Simulation summary

Within r2SCAN+rVV10, a free-standing (011) film of 8 cation layers cut from monoclinic (P21/c) ZrO2 (with 1 HF taken up on each face per 38 Å² cell) (remark: not checked against measurements) is found to have a mean bond length of F bound to 1 cation (at the surface) of 1.93 Å, a mean Bader charge of F bound to 1 cation (at the surface) of -0.72 e, a mean bond length of O bound to 3 cations (at the surface) of 2.11 Å, a mean Bader charge of O bound to 3 cations (at the surface) of -1.32 e, a mean bond length of OH bound to 2 cations (at the surface) of 2.19 Å and a mean Bader charge of OH bound to 2 cations (at the surface) of -0.68 e.